At the DFT-LDA level, Sb2SeS3 [Cm] (remark: doubtful: it includes the strain energy of another functional's geometry) shows an enthalpy of mixing ΔH<sub>mix</sub> from the C2/m end members SbSe<sub>2</sub> and SbS<sub>2</sub> of -2.218 meV per atom.